With rev-vdW-DF2, we obtain for the formation of MoO(NH2)* and OH* from MoO(NH2)(OH)* on the Mo/N-terminated (001) facet of β-phase Mo2N (remark: this method missed its lab check) a transition-state energy relative to the adsorbed reactant of 0.42 eV.